Simulation summary

| crystal | case | functional | remark | result |
|---|---|---|---|---|
| H-covered 4H-SiC(000-1) | reaction SiHCl(g) + H* → SiH2Cl* (insertion in a surface bond) at a surface C atom, 0.98 nm² cell | transition-state theory on HSE06-D3(BJ)//r2SCAN+rVV10 | not checked against measurements | log10 of the rate of crossing the barrier in s⁻¹ (from the gas at 1 Torr, per free site, 1100 °C) 0.3; log10 of the rate of crossing the barrier in s⁻¹ (from the gas at 1 Torr, per free site, 1350 °C) 0.7; log10 of the rate of crossing the barrier in s⁻¹ (from the gas at 1 Torr, per free site, 1600 °C) 1.0; log10 of the rate constant of crossing the barrier in s⁻¹ (from the adsorbed state, 1100 °C) 8.5; log10 of the rate constant of crossing the barrier in s⁻¹ (from the adsorbed state, 1350 °C) 9.0; log10 of the rate constant of crossing the barrier in s⁻¹ (from the adsorbed state, 1600 °C) 9.4 |
| Cl-covered Ge(110) | reaction GeH4(g) + Cl* → H* + GeH3Cl(g) (exchange with a surface group; the two bonds swap partners) at a surface Ge atom, 1.36 nm² cell | transition-state theory on ωB97M-V//r2SCAN+rVV10 with a CCSD(T) cluster correction | not checked against measurements; includes the strain of a crowded layer | log10 of the rate of crossing the barrier in s⁻¹ (from the gas at 1 Torr, per free site, 300 °C) -14.6; log10 of the rate of crossing the barrier in s⁻¹ (from the gas at 1 Torr, per free site, 400 °C) -12.0; log10 of the rate of crossing the barrier in s⁻¹ (from the gas at 1 Torr, per free site, 500 °C) -10.0; log10 of the rate constant of crossing the barrier in s⁻¹ (from the adsorbed state, 300 °C) -7.7; log10 of the rate constant of crossing the barrier in s⁻¹ (from the adsorbed state, 400 °C) -5.0 |
| β-Si₃N₄(0001) surface with 6.0 NH₂ groups and 6.0 NH groups per nm² | etch step (*N)2SiF2 + MeOH(g) → (*N)SiF2(OCH3) + *NH (MeOH breaking the Si-N back bond; once the site has reacted with 1 HF; the site also has a dative bond to *NH2), 1.50 nm² cell | transition-state theory on r2SCAN+rVV10 | this method missed its lab check on barriers | log10 of the rate of crossing the barrier in s⁻¹ (from the gas at 1 Torr, per free site, 25 °C) -21.4; log10 of the rate of crossing the barrier in s⁻¹ (from the gas at 1 Torr, per free site, 250 °C) -12.1; log10 of the rate of crossing the barrier in s⁻¹ (from the gas at 1 Torr, per free site, 600 °C) -7.0; log10 of the rate constant of crossing the barrier in s⁻¹ (from the adsorbed state, 25 °C) -20.6; log10 of the rate constant of crossing the barrier in s⁻¹ (from the adsorbed state, 250 °C) -7.3; log10 of the rate constant of crossing the barrier in s⁻¹ (from the adsorbed state, 600 °C) -0.2 |
| clean Si(001)-2×1 with rebonded SB steps | reaction SiH4(g) → SiH3* + H* (dissociative adsorption) at the two atoms of the upper terrace's last dimer (bare Si and bare Si), 4.73 nm² cell | transition-state theory on rev-vdW-DF2//r2SCAN+rVV10 | r2SCAN+rVV10 missed its lab check on barriers; the steps were kept buckled, though a level form with spins is lower in some methods | log10 of the rate of crossing the barrier in s⁻¹ (from the gas at 1 Torr, per free site, 400 °C) 2.3; log10 of the rate of crossing the barrier in s⁻¹ (from the gas at 1 Torr, per free site, 600 °C) 2.5; log10 of the rate of crossing the barrier in s⁻¹ (from the gas at 1 Torr, per free site, 800 °C) 2.6; log10 of the rate of crossing the barrier in s⁻¹ (from the gas at 1 Torr, per free site, 1000 °C) 2.8; log10 of the rate constant of crossing the barrier in s⁻¹ (from the adsorbed state, 400 °C) 8.5; log10 of the rate constant of crossing the barrier in s⁻¹ (from the adsorbed state, 600 °C) 9.2 |
| Cl-covered Si(001)-2×1 | reaction GeCl2(g) + Cl* → GeCl3* (insertion in a surface bond) at a surface Ge atom next to Si, 2.36 nm² cell | transition-state theory on RPBE//r2SCAN+rVV10 | not checked against measurements | log10 of the rate of crossing the barrier in s⁻¹ (from the gas at 1 Torr, per free site, 400 °C) -9.1; log10 of the rate of crossing the barrier in s⁻¹ (from the gas at 1 Torr, per free site, 600 °C) -6.7; log10 of the rate of crossing the barrier in s⁻¹ (from the gas at 1 Torr, per free site, 800 °C) -5.2; log10 of the rate of crossing the barrier in s⁻¹ (from the gas at 1 Torr, per free site, 1000 °C) -4.1 |
| α-cristobalite SiO₂(101) slab terminated by 4.9 single Si–OH groups per nm² of surface | etch step (*O)3Si(CF3) + HF(g) → (*O)3SiF + CHF3(g) (HF replacing CF3), 1.63 nm² cell | transition-state theory on HSE06-D3(BJ)//r2SCAN+rVV10 with a ωB97M-V cluster correction | r2SCAN+rVV10 missed its lab check on barriers | log10 of the rate of crossing the barrier in s⁻¹ (from the gas at 1 Torr, per free site, 250 °C) -15.3; log10 of the rate of crossing the barrier in s⁻¹ (from the gas at 1 Torr, per free site, 600 °C) -7.9; log10 of the rate constant of crossing the barrier in s⁻¹ (from the adsorbed state, 25 °C) -29.1; log10 of the rate constant of crossing the barrier in s⁻¹ (from the adsorbed state, 250 °C) -11.0; log10 of the rate constant of crossing the barrier in s⁻¹ (from the adsorbed state, 600 °C) -1.3 |
| hydroxylated β-Ga2O3(010), with 5.8 terminal OH and 5.8 bridging OH per nm² | reaction O-H* + InCp → O-In* + CpH (first ligand exchange), 1.37 nm² cell | transition-state theory on r2SCAN+rVV10 | this method missed its lab check on barriers | log10 of the rate of crossing the barrier in s⁻¹ (from the gas at 1 Torr, per free site, 100 °C) 3.7; log10 of the rate of crossing the barrier in s⁻¹ (from the gas at 1 Torr, per free site, 200 °C) 3.3; log10 of the rate of crossing the barrier in s⁻¹ (from the gas at 1 Torr, per free site, 300 °C) 3.0; log10 of the rate of crossing the barrier in s⁻¹ (from the gas at 1 Torr, per free site, 400 °C) 2.9; log10 of the rate constant of crossing the barrier in s⁻¹ (from the adsorbed state, 100 °C) 6.1; log10 of the rate constant of crossing the barrier in s⁻¹ (from the adsorbed state, 200 °C) 7.5 |
| bare Co(0001) | etch step CH3F(g) → CH3 (on 3 Co) + F (on 3 Co) (CH3F breaking its C-F bond), 0.84 nm² cell | transition-state theory on RPBE//r2SCAN+rVV10 | not checked against measurements | log10 of the rate of crossing the barrier in s⁻¹ (from the gas at 1 Torr, per free site, 25 °C) -18.2; log10 of the rate of crossing the barrier in s⁻¹ (from the gas at 1 Torr, per free site, 250 °C) -8.7; log10 of the rate of crossing the barrier in s⁻¹ (from the gas at 1 Torr, per free site, 600 °C) -3.3 |
| GaN(0001) with adsorbed H | reaction CH3(g) + H* → CH4(g) (abstraction by a radical) at a surface Ga atom, H on three top atoms in four, 1.05 nm² cell | transition-state theory on HSE06-D3(BJ)//r2SCAN+rVV10 | r2SCAN+rVV10 missed its lab check on barriers | log10 of the rate of crossing the barrier in s⁻¹ (from the gas at 1 Torr, per free site, 700 °C) 3.0; log10 of the rate of crossing the barrier in s⁻¹ (from the gas at 1 Torr, per free site, 900 °C) 3.0; log10 of the rate of crossing the barrier in s⁻¹ (from the gas at 1 Torr, per free site, 1100 °C) 3.1; log10 of the rate constant of crossing the barrier in s⁻¹ (from the adsorbed state, 700 °C) 9.2; log10 of the rate constant of crossing the barrier in s⁻¹ (from the adsorbed state, 900 °C) 9.8; log10 of the rate constant of crossing the barrier in s⁻¹ (from the adsorbed state, 1100 °C) 10.3 |
| otherwise H-covered Si(001)-2×1, with one Sb atom just under the site | reaction SiH2Cl2(g) → SiH2Cl* + Cl* (dissociative adsorption) at the two atoms of one dimer (bare Si and bare Si), 2.36 nm² cell | transition-state theory on rev-vdW-DF2//r2SCAN+rVV10 | r2SCAN+rVV10 missed its lab check on barriers | log10 of the rate of crossing the barrier in s⁻¹ (from the gas at 1 Torr, per free site, 400 °C) 0.8; log10 of the rate of crossing the barrier in s⁻¹ (from the gas at 1 Torr, per free site, 600 °C) 1.0; log10 of the rate of crossing the barrier in s⁻¹ (from the gas at 1 Torr, per free site, 800 °C) 1.2; log10 of the rate of crossing the barrier in s⁻¹ (from the gas at 1 Torr, per free site, 1000 °C) 1.3; log10 of the rate constant of crossing the barrier in s⁻¹ (from the adsorbed state, 400 °C) 9.2; log10 of the rate constant of crossing the barrier in s⁻¹ (from the adsorbed state, 600 °C) 9.8 |
| bare (0001)-oriented α-Al₂O₃ surface | etch step PF3(g) → F (on 1 Al) + PF2 (on 1 Al and 1 O) (PF3 breaking its P-F bond), 1.37 nm² cell | transition-state theory on rev-vdW-DF2//r2SCAN+rVV10 | not checked against measurements | log10 of the rate of crossing the barrier in s⁻¹ (from the gas at 1 Torr, per free site, 600 °C) 3.5; log10 of the rate constant of crossing the barrier in s⁻¹ (from the adsorbed state, 25 °C) 8.7; log10 of the rate constant of crossing the barrier in s⁻¹ (from the adsorbed state, 250 °C) 10.0; log10 of the rate constant of crossing the barrier in s⁻¹ (from the adsorbed state, 600 °C) 10.7 |
| Cu (100) surface, no adsorbates | etch step CHF3(g) → CHF2 (on 1 Cu) + F (on 3 Cu) (CHF3 breaking its C-F bond), 1.01 nm² cell | transition-state theory on r2SCAN+rVV10 | not checked against measurements | log10 of the rate of crossing the barrier in s⁻¹ (from the gas at 1 Torr, per free site, 25 °C) -17.9; log10 of the rate of crossing the barrier in s⁻¹ (from the gas at 1 Torr, per free site, 250 °C) -8.7; log10 of the rate of crossing the barrier in s⁻¹ (from the gas at 1 Torr, per free site, 600 °C) -3.4; log10 of the rate constant of crossing the barrier in s⁻¹ (from the adsorbed state, 25 °C) -11.4; log10 of the rate constant of crossing the barrier in s⁻¹ (from the adsorbed state, 250 °C) -0.8; log10 of the rate constant of crossing the barrier in s⁻¹ (from the adsorbed state, 600 °C) 4.9 |